DFT-r2SCAN predicts that rhombohedral Ta2VC2 [R-3m] has an atomic volume of 11.9 Å³/atom. a calculation of effective masses (r2SCAN on HSE06's structure, without spin-orbit coupling) predicts that tetragonal LiBeP [P4/nmm] has a direction-averaged hole mass of 0.39 mₑ, a conduction-band density of states effective mass of 0.43 mₑ, a lightest principal electron mass of 0.24 mₑ, a m*e along the heaviest axis of 1.40 mₑ, a splitting between the lowest and next conduction bands at the conduction band minimum of 1.44 eV and a DOS effective mass md* for holes of 2.14 mₑ. r2SCAN+rVV10 gives Li2BrO2(ClO2) [Cm] a density of 2.59 g/cm^3, an energy relative to competing phases of 239 meV atom⁻¹ and an E_coh per atom of 2.94 eV/atom. DFT-HSE06 gives hexagonal CsP4O6Cl [P6/mmm] a theoretical minimum direct band gap of 4.58 eV. DFT-HSE06 predicts that tetragonal Hg2Nb2O7 [P4_12_12] has a theoretical Eg of 2.05 eV. As measured, Hg2Nb2O7 (Fd-3m) has a band gap of 1.8 eV (n-type electrode). the free ion's multiplets predicts that monoclinic Tm3ScTe6 [C2/m] has an effective paramagnetic moment μ_eff of the isolated f-electron ion at room temperature of 7.6 μ_B. DFT-r2SCAN predicts that SrMgTaN3 [Cc] has an E_form of -1.31 eV/atom. DFT-r2SCAN gives hexagonal ScTi2O3 [P-62m] a density of 4.85 g/cm^3, an E_coh per atom of 6.47 eV/atom and a Fermi-level density of states of 0.34 per eV per atom. DFT-r2SCAN predicts that cubic SrSiF6 [Fm-3m] has a total magnetic moment per atom of 0.00 μB/atom. DFT-r2SCAN gives orthorhombic ordered Mg0.5Zn0.5O [Pna2_1] a maximum eigenvalue of the hole effective-mass tensor of 4.54 mₑ and an energy separation between the highest and second-highest valence bands at the VBM k-point of 0.02 eV. DFT-r2SCAN predicts that rhombohedral ordered OsGe0.25Si0.75 [R3] has a density of 13.81 g/cm^3, an energy relative to competing phases of 53 meV atom⁻¹ and an E_coh per atom of 6.54 eV/atom. DFT-r2SCAN gives Ni3Sn [P63/mmc] a 300 K resistivity of 8-nm-wide square nanowires calculated with the r²SCAN functional of 13.9 μΩ·cm. r2SCAN+rVV10 predicts that tetragonal Sc2Ru2Rh4C [I4/mmm] has an E_form of -0.53 eV/atom. DFT-r2SCAN gives rhombohedral LiZr3C2O2 [R-3m] an E_form of -1.98 eV/atom. DFT-r2SCAN predicts that orthorhombic SnTaO3F [Pna2_1] has a theoretical minimum direct band gap of 2.99 eV. DFT-PBEsol predicts that YZn2 [Imma] has a resistivity ρ at 300 K of 33.6 μΩ·cm.